Computed values

Ba4CaTe5 [R-3m]; r2SCAN+D3(BJ); formation energy from the elements: -2.1 eV atom⁻¹
In2O [P63mc, No. 186]; PBEsol; formation energy from the elements: -0.7 eV atom⁻¹